Simulation summary

When holes in Li2PO2N [Cmc21] is calculated with r²SCAN + spin-orbit coupling (remark: The holes are so heavy that they may hop rather than move in bands, which the calculation assumes), the S (600 K, doping 1e+18 cm⁻³) is 891 μV K⁻¹, the S (600 K, doping 1e+19 cm⁻³) is 693 μV K⁻¹, the S (600 K, doping 1e+20 cm⁻³) is 494 μV K⁻¹ and the S (600 K, doping 1e+21 cm⁻³) is 297 μV K⁻¹.

When electrons in the conduction band of Al2GeSe [I-42d, No. 122] is calculated with r²SCAN + spin-orbit coupling, the S (600 K, doping 1e+18 cm⁻³) is -549 μV K⁻¹, the S (600 K, doping 1e+19 cm⁻³) is -353 μV K⁻¹, the S (600 K, doping 1e+20 cm⁻³) is -175 μV K⁻¹ and the S (600 K, doping 1e+21 cm⁻³) is -60 μV K⁻¹.